r2SCAN on r2SCAN+rVV10 geometries gives a surface O atom (bonded to O and 4 La; 2.2 Å below the adsorbate-free surface's top heavy atom) beside reacted ClF3 (split into ClF (on La) and 2 × F (on La)) on bare hexagonal La2O3(0001) (coverage 0.83 per nm²) (remark: other products may be lower) a Bader charge of O (ground state) of -0.77 e.
r2SCAN on r2SCAN+rVV10 geometries gives a surface O atom (bonded to H and Ga, and to Ti of the adsorbate; 0.4 Å below the adsorbate-free surface's top heavy atom; one of 2 alike) beside the adsorbed product of the step O-H* + TiCl4 → O-TiCl3* + HCl on hydroxylated β-Ga2O3(010), with 5.8 terminal OH and 5.8 bridging OH per nm² (coverage 0.73 per nm²) (remark: the product may have lower forms) a Bader charge of O (ground state) of -1.27 e and a Bader charge of O (with the core hole, counting its charge) of -0.88 e.
r2SCAN on r2SCAN+rVV10 geometries predicts that a surface O atom (bonded to 2 Al, and to Si of the adsorbate; 0.2 Å above the adsorbate-free surface's top heavy atom; one of 2 alike) beside the adsorbed product of the step SiCl3* → SiCl2* + Cl* (earlier: Si2Cl6 dissociates at its bond to SiCl3; SiCl3 = trichlorosilyl) on clean α-Al2O3(0001) surface (θ = 0.73 nm⁻²) (remark: the product may have lower forms) has a Bader charge of O (ground state) of -1.65 e, a Bader charge of O (with the core hole, counting its charge) of -0.96 e and a range of the initial-state O 1s shifts over the like atoms (highest less lowest) of 0.21 eV.
r2SCAN predicts that a defect pair of the O vacancy and Sr replacing Hf in monoclinic hafnium oxide (charge state 0, at the O site coordinated by 3 Hf at 2.04–2.14 Å) has a Bader charge of O (one atom 5.0 Å from the defect's centre) of -1.33 e.